Relaxed structures from a DFT study of interstitial O near the interface of amorphous HfO2 on amorphous InGa3Zn2O8

They can include metastable forms and reference structures, such as a clean host or a free molecule. Learned potentials proposed many of the starting structures, and made any amorphous part.

A periodic cell (Ga30Hf40In10O160Zn20), relaxed in r2SCAN:
260
Lattice="11 0 0 0 11 0 0 0 25.96" pbc="T T T"
O 6.281 8.373 0.04
Ga 0.863 4.841 0.193
O 0.626 1.326 0.37
Ga 1.811 9.338 0.555
O 4.511 5.732 0.736
O 4.275 10.985 0.664
O 0.557 8.015 0.817
O 3.453 8.449 0.917
Zn 4.761 1.887 0.979
O 10.265 5.816 0.964
In 9.735 2.43 1.094
O 7.676 9.963 1.355
Zn 7.271 0.86 1.728
O 1.829 5.49 1.688
O 7.18 5.849 1.708
Zn 7.073 7.953 1.808
In 9.775 9.813 1.84
O 1.033 10.351 1.938
Ga 1.399 1.282 2.121
O 6.204 2.619 2.145
Zn 5.701 4.572 2.076
Ga 4.499 9.766 2.094
O 3.152 2.02 2.175
Ga 0.511 6.762 2.28
O 9.032 7.776 2.335
O 0.584 3.02 2.385
O 9.34 0.857 2.478
Ga 8.895 5.597 2.53
In 3.466 6.757 2.46
O 8.891 3.712 2.558
Zn 2.631 3.831 2.704
O 5.225 8.069 2.869
O 5.761 0.056 2.993
O 1.71 7.845 3.17
O 4.239 4.896 3.382
O 3.341 10.159 3.48
Zn 7.542 2.866 3.626
O 10.588 5.79 3.57
Zn 4.052 1.007 3.701
Ga 1.504 9.655 3.736
Ga 0.166 4.061 3.887
O 10.304 9.636 3.993
O 1.174 0.749 4.063
O 8.168 6.046 4.285
In 10.085 0.797 4.506
In 9.057 7.943 4.492
Ga 6.744 10.644 4.471
O 1.898 4.258 4.57
Ga 5.44 7.873 4.72
O 7.098 8.878 4.694
O 8.019 0.969 4.937
O 3.47 6.89 4.89
O 10.238 2.965 5.037
O 6.606 3.553 5.108
Ga 3.465 5.04 5.17
O 3.689 1.974 5.263
Ga 7.216 5.187 5.554
O 1.621 9.317 5.601
O 5.896 6.432 5.729
O 5.871 0.238 5.981
In 1.908 1.244 6.012
Ga 2.754 8.018 6.136
Zn 5.066 2.894 6.178
O 4.572 8.69 6.345
O 9.731 7.903 6.459
O 10.814 0.33 6.553
Zn 0.009 9.322 6.68
Ga 7.458 1.105 6.766
Ga 10.452 3.401 6.806
O 4.077 4.52 6.848
Ga 4.743 10.376 7.117
O 1.065 2.655 7.309
O 10.543 5.148 7.306
O 7.944 5.195 7.276
O 3.037 0.023 7.391
Zn 5.66 7.243 7.418
O 6.32 2.322 7.578
O 9.094 2.318 7.57
Ga 9.13 6.614 7.624
O 2.034 7.433 7.723
O 8.316 10.755 7.788
Ga 9.932 0.631 8.209
Zn 0.934 5.881 8.298
O 7.401 7.65 8.255
O 5.781 10.4 8.62
In 7.703 3.607 8.676
O 0.392 9.839 8.659
Ga 4.218 4.674 8.781
O 4.551 6.657 8.882
Ga 7.452 9.428 8.875
Ga 2.2 10.345 8.894
Zn 1.785 2.674 9.014
Zn 5.484 1.527 9.177
O 3.784 2.877 9.158
O 10.205 6.918 9.211
Ga 2.857 7.394 9.461
O 6.025 4.628 9.591
O 2.376 5.473 9.615
O 3.468 9.184 9.56
O 1.973 0.792 9.962
O 9.915 1.019 10.037
Ga 10.73 8.713 10.021
O 7.192 2.05 10.09
O 8.953 9.336 10.143
In 6.343 6.656 10.176
O 8.867 4.184 10.445
O 6.431 8.858 10.517
O 1.344 7.856 10.607
O 1.12 3.16 10.741
Ga 9.557 5.898 10.678
Ga 4.855 9.899 10.678
O 4.867 0.72 10.79
Ga 8.322 0.94 11.029
Zn 0.506 0.494 11.128
In 3.339 2.011 11.201
O 8.151 6.877 11.207
Ga 1.835 4.803 11.427
Zn 7.198 3.485 11.54
O 3.538 4.04 11.707
O 10.982 5.365 11.684
Ga 7.969 8.814 11.717
O 5.044 6.717 11.815
O 0.116 9.649 11.847
In 10.259 3.184 12.011
O 7.763 10.684 12.248
O 4.452 9.39 12.383
O 8.334 2.131 12.508
Ga 4.713 5.114 12.524
Ga 1.141 8.089 12.505
O 10.977 1.343 12.794
O 2.102 6.375 12.849
O 2.826 0.962 12.919
O 6.241 4.202 12.957
Zn 5.659 8.082 13.118
O 1.27 3.771 13.302
O 10.569 7.456 13.392
O 7.556 8.243 13.408
Zn 10.425 10.458 13.457
Zn 3.428 10.241 13.675
O 9.69 4.247 13.796
Hf 0.228 5.568 13.86
Hf 7.478 0.843 14.115
Hf 1.571 1.972 14.076
O 2.071 8.668 14.101
O 4.305 5.319 14.375
Zn 8.905 7.493 14.562
O 5.787 2.082 14.681
Hf 3.123 6.968 14.733
O 9.012 10.705 14.753
O 4.887 8.005 14.913
Hf 5.756 4.081 15.02
O 0.678 10.925 14.974
O 8.518 2.167 15.342
O 6.178 10.657 15.281
O 3.06 2.494 15.446
O 1.643 5.675 15.373
O 7.339 5.133 15.592
O 10.042 6.009 15.608
O 3.38 10.599 15.579
O 0.412 2.297 15.727
Hf 9.139 4.121 15.806
Hf 10.043 0.883 16.101
Hf 4.631 1.073 16.084
O 7.931 8.105 16.186
Hf 6.084 8.842 16.295
Hf 1.506 9.565 16.254
O 2.68 7.738 16.619
O 0.005 8.109 16.678
O 5.426 3.939 16.999
Hf 1.868 3.091 17.102
O 10.948 4.168 17.058
Hf 0.683 6.227 17.091
O 5.451 7.128 17.439
O 10.603 10.413 17.4
O 5.926 1.188 17.629
O 8.436 4.254 17.712
Hf 9.234 8.561 17.731
O 3.525 1.946 17.847
Hf 6.853 5.652 17.797
O 9.525 1.768 17.882
O 2.384 10.105 17.921
O 2.186 4.906 18.015
O 5.26 9.592 18.04
O 8.103 10.172 18.129
O 1.127 1.929 18.518
Hf 3.7 8.126 18.457
O 8.262 6.918 18.623
Hf 5.272 2.868 18.784
Hf 10.07 3.613 18.891
O 10.745 5.807 18.909
O 1.644 7.577 19.01
Hf 9.869 0.283 19.219
Hf 2.64 0.606 19.291
Hf 6.449 10.991 19.297
O 6.045 4.82 19.398
O 10.121 8.565 19.563
O 3.832 6.508 19.676
O 6.91 2.144 19.772
Hf 1.753 5.665 19.935
O 4.615 0.962 19.988
O 3.268 9.432 20.13
O 0.717 10.83 20.085
O 8.857 4.521 20.244
O 0.7 3.93 20.339
O 8.273 -0.001 20.445
O 9.874 2.039 20.386
O 4.174 3.46 20.418
Hf 9.454 6.502 20.441
Hf 0.978 8.842 20.543
O 6.131 9.73 20.962
O 2.339 1.616 21.145
Hf 4.732 5.339 21.166
Hf 7.621 3.252 21.289
O 0.385 6.829 21.268
O 8.06 7.688 21.326
Hf 0.517 2.272 21.511
O 2.647 5.619 21.744
Hf 4.374 9.056 21.87
Hf 8.102 9.627 21.894
Hf 4.197 2.022 21.994
O 6.633 4.895 21.962
O 5.293 7.175 22.03
O 10.283 9.498 21.974
O 2.258 8.468 22.186
O 9.131 5.696 22.45
O 6.217 2.143 22.497
O 4.221 10.977 22.528
O 8.71 2.794 22.93
O 4.23 3.982 22.891
Hf 7.233 6.661 22.943
O 0.45 3.466 23.118
Hf 1.617 6.777 23.087
O 0.428 0.928 23.226
O 7.191 8.682 23.542
O 8.678 10.746 23.575
Hf 10.678 10.153 23.789
Hf 9.65 4.38 23.87
O 3.158 1.721 24.024
O 0.301 8.193 23.989
O 4.277 8.929 24.029
Hf 7.101 2.181 24.399
O 3.095 6.362 24.408
O 0.304 5.782 24.518
O 5.791 5.951 24.468
Hf 3.914 10.865 24.559
O 6.065 0.299 24.695
Hf 1.256 2.187 24.652
O 8.482 6.537 24.723
Hf 4.135 4.476 24.78
O 8.014 3.914 25.043
O 1.906 10.278 24.953
Hf 7.485 9.948 25.195
O 5.416 2.992 25.392
Hf 10.176 7.342 25.42
Hf 4.634 7.451 25.354
O 10.663 3.494 25.528
O 2.323 3.824 25.47
O 9.599 9.395 25.566
Zn 7.197 5.466 25.81
O 8.192 1.282 25.909

A periodic cell (Ga60Hf80In20O321Zn40, charge +2), relaxed in HSE06:
521
Lattice="11 11 0 -11 11 0 0 0 25.96" pbc="T T T"
O -4.703 8.398 0.014
O 6.279 8.387 0.002
Ga 0.855 4.838 0.191
Ga 0.862 15.859 0.18
O 0.63 1.34 0.39
O 0.623 12.335 0.409
Ga -9.198 9.363 0.565
Ga 1.803 9.352 0.577
O 4.503 5.739 0.719
O -6.695 10.988 0.652
O 4.289 10.986 0.666
O 4.523 16.75 0.731
O 0.526 8.05 0.824
O 0.496 19.084 0.832
O -0.734 5.832 0.948
O -7.556 8.466 0.906
O 3.444 8.457 0.914
O -0.73 16.847 0.933
Zn -6.236 12.891 0.996
Zn 4.762 12.89 1.007
In -1.257 2.431 1.103
In -1.259 13.437 1.112
O -3.291 9.978 1.308
O 7.704 9.962 1.298
O 1.825 5.503 1.668
O -3.815 5.854 1.715
Zn 7.287 11.848 1.703
Zn -3.716 11.861 1.7
O 1.825 16.516 1.662
O -3.821 16.854 1.7
Zn -3.92 7.967 1.794
Zn 7.07 7.967 1.784
In 9.777 9.805 1.834
In -1.227 9.816 1.85
O -9.971 10.371 1.947
O 1.019 10.359 1.955
Ga -6.503 9.778 2.093
Ga 4.494 9.773 2.102
Ga -9.601 12.29 2.143
O -4.778 13.62 2.136
O 6.222 13.611 2.146
Zn -5.289 15.578 2.099
Zn 5.716 15.573 2.108
Ga 1.394 12.287 2.159
O -7.85 13.024 2.184
O 3.144 13.022 2.19
Ga 0.506 6.764 2.267
O -1.972 7.793 2.344
Ga 0.507 17.776 2.261
O -1.986 18.784 2.342
O 0.587 3.024 2.396
O 0.587 14.027 2.401
O -2.105 3.714 2.549
Ga -2.106 5.598 2.541
In 3.457 6.765 2.459
O -1.663 11.864 2.482
O 9.337 11.853 2.47
O -2.107 14.729 2.545
Ga -2.11 16.615 2.534
In 3.464 17.767 2.451
Zn 2.622 3.84 2.705
Zn 2.614 14.842 2.703
O -5.786 8.078 2.859
O 5.212 8.075 2.86
O 5.766 11.046 2.986
O -5.235 11.053 2.982
O 1.711 7.848 3.146
O 1.718 18.853 3.135
O 4.225 4.918 3.369
O 4.221 15.912 3.367
O -0.41 5.783 3.548
O -7.668 10.169 3.466
O 3.327 10.167 3.471
O -0.411 16.793 3.539
Zn -3.445 13.866 3.625
Zn 7.558 13.853 3.631
Ga 1.498 9.65 3.738
Ga -9.496 9.656 3.729
Zn -6.961 12.006 3.711
Zn 4.042 12.005 3.712
Ga 0.165 4.063 3.893
Ga 0.158 15.072 3.891
O -0.717 9.644 3.993
O -0.715 20.639 3.977
O -9.835 11.75 4.081
O 1.16 11.75 4.086
O -2.813 6.05 4.296
O -2.819 17.053 4.292
In -1.959 7.956 4.496
Ga -4.264 10.643 4.463
Ga 6.74 10.648 4.47
In -0.925 11.793 4.514
In 10.081 11.786 4.504
In -1.961 18.959 4.492
O 1.897 4.278 4.566
O 1.89 15.281 4.567
Ga -5.565 7.872 4.71
Ga 5.435 7.878 4.713
O -3.914 8.88 4.673
O 7.085 8.883 4.677
O 3.468 6.905 4.88
O -2.991 11.963 4.939
O 8.018 11.964 4.939
O 3.469 17.901 4.877
O -0.752 2.956 5.036
O -0.761 13.964 5.032
O -4.407 14.576 5.082
O 6.599 14.571 5.086
Ga 3.456 5.064 5.164
Ga 3.456 16.058 5.159
O -7.326 12.954 5.283
O 3.681 12.957 5.282
Ga -3.79 16.198 5.547
Ga -3.784 5.193 5.551
O 1.606 9.299 5.591
O 1.606 20.3 5.582
O -5.106 6.433 5.714
O 5.889 6.438 5.715
O -5.143 11.221 5.972
O 5.869 11.231 5.979
In -9.103 12.239 6.024
In 1.901 12.246 6.021
Ga 2.758 8.027 6.129
Ga 2.755 19.025 6.122
Zn -5.946 13.913 6.157
Zn 5.067 13.905 6.165
O -6.433 8.685 6.338
O 4.569 8.693 6.341
O -1.271 7.893 6.45
O -1.277 18.9 6.445
O -0.205 0.322 6.557
O -0.206 11.321 6.56
Zn 0.006 9.317 6.688
Zn 0.006 20.319 6.681
Ga -0.554 3.392 6.804
O 4.067 4.535 6.84
Ga -3.581 12.097 6.755
Ga 7.441 12.102 6.764
Ga -0.56 14.404 6.798
O 4.07 15.529 6.832
Ga -6.27 10.369 7.112
Ga 4.738 10.378 7.113
O 1.045 2.628 7.325
O -0.458 5.135 7.297
O -3.054 5.182 7.27
O 1.038 13.632 7.314
O -0.474 16.145 7.292
O -3.07 16.197 7.27
Zn -5.343 7.227 7.413
Zn 5.66 7.232 7.415
O -7.979 11.001 7.39
O 3.026 11.007 7.386
O -1.916 2.322 7.572
Ga -1.874 6.604 7.612
O -4.699 13.324 7.558
O -1.926 13.335 7.559
O 6.315 13.322 7.572
Ga -1.889 17.621 7.613
O 2.058 7.41 7.709
O 2.046 18.428 7.706
O -2.714 10.766 7.782
O 8.296 10.763 7.789
O -3.595 7.641 8.218
O 7.401 7.654 8.227
Ga 9.906 11.643 8.197
Ga -1.113 11.665 8.174
Zn 0.94 5.88 8.268
Zn 0.92 16.901 8.26
O -5.233 10.39 8.613
O 5.766 10.404 8.62
In -3.309 3.604 8.669
O 0.423 9.789 8.66
In -3.327 14.612 8.655
O 0.401 20.813 8.662
Ga 4.208 4.671 8.776
Ga -3.554 9.405 8.839
Ga 4.214 15.668 8.761
O -6.457 6.647 8.888
O 4.555 6.655 8.895
Ga 7.439 9.418 8.851
Ga -8.805 10.338 8.903
Ga 2.205 10.335 8.895
Zn 1.776 2.654 9.027
Zn 1.792 13.651 9.008
O -0.796 6.887 9.207
Zn -5.553 12.545 9.171
Zn 5.459 12.551 9.19
O -7.231 13.881 9.168
O 3.772 13.884 9.161
O -0.806 17.905 9.201
Ga 2.858 7.387 9.444
Ga 2.848 18.389 9.442
O 2.386 5.453 9.602
O -7.55 9.175 9.585
O 3.456 9.176 9.585
O -4.987 15.63 9.593
O 6.019 15.63 9.572
O 2.36 16.467 9.592
Ga -0.267 8.668 9.993
O -9.047 11.78 9.973
O 1.961 11.778 9.966
O -1.114 12 10.006
O 9.897 12.003 10.03
Ga -0.282 19.695 10.006
O -2.045 9.308 10.113
O 8.944 9.327 10.122
O -3.842 13.064 10.06
O 7.171 13.068 10.09
In -4.686 6.633 10.192
In 6.314 6.645 10.201
O -2.12 4.154 10.448
O -2.137 15.159 10.427
O -4.578 8.813 10.461
O 6.419 8.833 10.481
O 1.347 7.805 10.598
O 1.332 18.833 10.599
Ga -1.436 5.864 10.672
Ga -6.125 9.89 10.652
Ga 4.866 9.899 10.665
O 1.113 14.142 10.744
Ga -1.451 16.873 10.656
O 1.138 3.147 10.777
O -6.17 11.712 10.779
O 4.822 11.72 10.792
Ga -2.719 11.937 10.97
Ga 8.302 11.951 11.006
Zn 0.466 11.44 11.082
Zn -10.522 11.462 11.13
O -2.855 6.841 11.163
In -7.688 12.999 11.209
In 3.297 12.996 11.221
O -2.857 17.854 11.162
Ga 1.86 4.804 11.406
Ga 1.834 15.803 11.375
Zn -3.788 14.485 11.53
Zn 7.227 14.499 11.543
Ga -3.052 8.785 11.648
O 3.549 4.015 11.739
O -0.01 5.336 11.694
Ga 7.951 8.815 11.665
O 3.515 15.016 11.702
O -0.034 16.317 11.673
O 0.124 9.596 11.821
O 0.091 20.619 11.848
O -5.923 6.667 11.873
O 5.094 6.672 11.893
In -0.725 3.164 12.027
In -0.745 14.136 11.955
O -3.337 10.674 12.15
O 7.684 10.702 12.196
O -6.452 9.39 12.377
O 4.517 9.393 12.384
Ga 1.159 8.033 12.48
O -2.675 13.093 12.454
O 8.344 13.119 12.501
Ga 4.71 16.053 12.53
Ga 1.133 19.05 12.479
Ga 4.737 5.065 12.567
O -0.027 1.312 12.817
O 2.133 6.327 12.839
O -0.062 12.276 12.769
O 2.102 17.317 12.826
O -8.209 11.955 12.924
O 2.769 11.978 12.954
O -4.732 15.142 13.013
O 6.227 15.133 12.98
Zn -5.312 8.056 13.182
Zn 5.697 8.085 13.183
O -3.406 8.248 13.345
O 7.604 8.245 13.347
O 1.257 14.708 13.334
O 1.28 3.739 13.356
O -0.393 7.428 13.403
Zn -0.602 10.39 13.403
Zn 10.363 10.433 13.449
O -0.404 18.415 13.376
Zn -7.565 10.225 13.582
Zn 3.43 10.239 13.609
O -1.292 4.221 13.811
O -1.291 15.149 13.775
Hf 0.257 16.528 13.831
Hf 0.258 5.538 13.868
Hf -3.633 11.745 14.009
O 2.107 19.616 14.044
Hf 1.545 1.954 14.098
O 2.104 8.63 14.061
Hf 7.398 11.849 14.054
Hf 1.449 12.919 14.09
O 4.356 5.244 14.428
O 4.28 16.227 14.383
Zn -2.077 7.492 14.512
Zn -2.066 18.482 14.518
O -2.079 10.608 14.629
Hf 3.189 6.929 14.713
O 8.896 10.727 14.697
O -5.331 12.98 14.684
O 5.665 13.05 14.696
Hf 3.168 17.919 14.704
O -6.088 7.921 14.968
O 4.921 7.961 14.969
Hf -5.225 14.937 15.032
Hf 5.751 15.041 15.041
O -10.509 10.787 15.07
O 0.558 10.889 15.052
O -2.582 13.054 15.209
O -4.878 10.597 15.259
O 6.099 10.668 15.281
O 8.437 13.164 15.332
O 1.664 5.706 15.373
O 1.636 16.687 15.381
O -7.715 10.549 15.496
O 3.322 10.553 15.531
O -7.994 13.407 15.514
O 2.864 13.362 15.547
O -0.939 16.917 15.522
O -3.679 5.086 15.624
O -0.921 5.972 15.614
O 0.111 13.359 15.684
Hf -1.707 14.953 15.719
O 0.374 2.196 15.756
Hf -1.865 4.109 15.805
O -3.588 15.793 15.829
Hf -1.143 11.774 15.985
O -3.03 7.929 16.144
O 7.927 8.06 16.083
Hf -9.421 9.47 16.124
Hf -6.43 11.94 16.119
Hf 9.906 11.858 16.093
Hf 4.548 12.021 16.09
Hf 1.582 9.485 16.155
Hf -4.844 8.847 16.419
Hf 6.129 8.937 16.403
O 2.701 7.713 16.61
O 2.677 18.667 16.605
O -0.005 8.15 16.723
O -0.036 19.122 16.684
O -0.056 4.131 17.049
O 5.364 14.898 17.018
O -5.686 14.995 17.039
Hf 0.66 6.219 17.072
Hf 1.732 14.015 17.142
O -0.102 15.264 17.095
Hf 0.664 17.256 17.077
Hf 1.803 2.988 17.15
O 5.432 7.15 17.507
O -0.947 10.441 17.494
O 10.006 10.373 17.498
O -5.518 7.179 17.555
O -5.091 12.207 17.607
O 5.805 12.178 17.637
O -2.561 4.277 17.717
O -2.228 13.994 17.734
Hf -4.406 16.588 17.728
O -2.362 17.146 17.734
Hf -1.89 19.502 17.715
Hf -4.153 5.611 17.82
Hf -1.887 8.501 17.755
O -2.029 12.582 17.759
O -1.498 1.842 17.872
O -6.093 9.717 17.868
O -3.542 9.674 17.931
O -8.882 10.119 17.87
O 2.082 10.193 17.884
O -7.541 12.868 17.895
O 2.153 4.838 18.009
O 4.9 9.656 17.965
O 7.432 9.664 17.954
O 3.311 12.907 17.998
O 2.146 15.789 18.041
Hf -7.313 8.087 18.427
Hf 3.659 8.054 18.456
O 0.598 12.97 18.451
O 1.007 1.79 18.562
O -2.769 6.846 18.677
Hf -5.768 13.796 18.816
Hf 5.216 13.841 18.821
Hf -0.951 3.654 18.898
O -0.252 5.777 18.91
O -2.939 17.858 18.869
O 1.659 7.533 19.018
Hf -0.673 14.758 19.047
O -0.134 16.772 19.04
O 1.674 18.525 18.997
Hf -4.585 10.948 19.226
Hf 6.392 10.934 19.248
Hf 10.051 11.443 19.243
Hf -0.946 11.437 19.259
Hf -8.354 11.498 19.319
Hf 2.728 11.426 19.398
O -4.864 15.657 19.405
O 6.058 15.737 19.418
O -0.875 8.458 19.549
O -0.883 19.356 19.526
O 3.855 6.417 19.66
O 3.846 17.445 19.669
O -4.123 13.044 19.813
O 6.882 13.086 19.775
Hf 1.762 5.622 19.919
O -6.399 11.929 19.978
O 4.621 11.92 20.023
Hf 1.855 16.653 19.955
O -7.74 9.425 20.074
O 3.237 9.44 20.096
O -2.625 10.812 20.143
O 8.354 10.809 20.126
O -10.253 10.774 20.156
O 0.754 10.836 20.171
O -2.136 15.561 20.161
O 0.709 3.91 20.327
O -2.16 4.524 20.258
O -1.146 13.119 20.433
O -6.827 14.443 20.442
O -1.155 2.09 20.457
Hf -1.549 6.493 20.452
Hf 0.923 8.777 20.545
O 4.173 14.448 20.471
O 0.828 14.891 20.465
Hf 0.96 19.776 20.52
Hf -1.478 17.497 20.573
O 6.128 9.747 20.944
O -4.853 9.763 20.933
O -8.658 12.607 21.129
O 2.348 12.599 21.115
Hf 4.712 5.308 21.22
Hf -3.401 14.276 21.228
Hf 4.756 16.329 21.213
O 0.398 6.802 21.27
O -2.936 7.692 21.323
Hf 7.592 14.25 21.273
O 0.45 17.808 21.323
O -2.943 18.674 21.323
Hf 0.541 2.298 21.538
Hf 0.536 13.209 21.593
O 2.644 5.597 21.741
Hf -2.894 9.628 21.821
Hf 8.095 9.626 21.811
O 2.705 16.643 21.786
Hf 4.36 9.045 21.902
Hf -6.626 9.06 21.864
O -0.708 9.477 21.942
O -0.737 20.447 21.925
O -4.356 4.906 21.981
O -5.696 7.195 22.007
O 5.274 7.178 22.021
Hf -6.806 13.007 22.01
Hf 4.197 13.027 22.041
O -4.362 15.921 21.953
O 2.28 8.433 22.143
O 2.285 19.476 22.142
O -1.864 5.717 22.465
O -6.77 10.971 22.522
O 4.204 10.965 22.533
O 6.21 13.144 22.496
O -4.782 13.178 22.481
O -1.851 16.697 22.471
O -2.322 2.82 22.926
O -2.306 13.832 22.882
O -6.771 14.982 22.905
O 4.247 14.981 22.927
Hf -3.757 6.682 22.954
Hf -3.789 17.678 22.955
O 0.46 3.469 23.133
Hf 1.623 6.758 23.088
Hf 1.662 17.804 23.114
O 0.416 0.93 23.232
O 0.466 14.423 23.16
O 0.448 11.906 23.26
O -3.794 8.71 23.491
O 7.171 8.71 23.471
O -2.311 10.747 23.497
O 8.666 10.743 23.478
Hf -0.346 21.146 23.736
Hf -0.329 10.128 23.773
Hf -1.358 4.377 23.871
Hf -1.336 15.347 23.872
O 0.329 8.191 23.974
O -6.721 8.927 24.01
O 4.266 8.925 24.023
O -7.841 12.712 24.01
O 3.159 12.711 24.026
O 0.344 19.216 23.983
O 3.103 6.361 24.399
Hf -3.913 13.21 24.387
Hf 7.09 13.21 24.411
O 3.107 17.372 24.444
O 0.306 5.782 24.513
O -5.206 5.978 24.464
O 5.789 5.965 24.462
O 0.31 16.789 24.496
Hf -7.077 10.863 24.562
Hf 3.92 10.859 24.575
Hf 1.259 2.174 24.672
O -2.521 6.576 24.727
O -4.917 11.318 24.668
O 6.069 11.311 24.684
Hf 1.273 13.177 24.707
O -2.533 17.608 24.713
Hf 4.131 4.483 24.8
Hf 4.144 15.499 24.814
O -2.99 3.942 25.037
O -9.069 10.304 24.971
O 1.918 10.292 24.98
O -2.981 14.942 25.013
Hf 7.49 9.949 25.143
Hf -3.496 9.964 25.152
Hf -0.811 7.345 25.409
Hf -6.355 7.472 25.369
Hf 4.625 7.452 25.372
O -5.587 14.002 25.392
O 5.41 14.004 25.411
Hf -0.813 18.355 25.392
O -0.342 3.491 25.528
O 2.318 3.818 25.467
O -1.395 9.401 25.513
O -0.334 14.498 25.543
O 2.325 14.823 25.478
O -1.408 20.409 25.487
Zn -3.794 5.495 25.813
Zn -3.782 16.494 25.8
O -2.792 12.316 25.876
O 8.205 12.305 25.879
